{"compound": "YAG (Y3Al5O12)", "space_group": "Ia-3d", "system": "interstitial Cr", "method": "DD-RSH-CAM", "remark": "a lower state may be missing; this method missed its lab check on levels", "FWHM at 300 K of the luminescence from hole capture by a centre of charge +2 [eV]": 0.92}